Computed values

With PET-MAD-S 1.6 (machine-learned potential), we obtain for In3PAsSb (space group P3m1) a heat of formation of -0.3 eV atom⁻¹.
With PET-OMAD-S (machine-learned potential), we obtain for TiAuZnIn (space group F-43m) a heat of formation of -0.2 eV atom⁻¹.